Calculated properties

Task: estimate the HSE06@PBE result for the (111) facet of vacancy-ordered double perovskite Cs2SnCl6 (d_slab = 18.6 Å).
Answer: E_vac − E_VBM 7.80 eV